[PBEsol] Cu2ZnHfS4 (I-42m), +1.6% biaxial strain in the (001) plane: energy relative to the unstrained cell = 2.497 meV/atom, mean in-plane stress, positive in tension = 1.304 GPa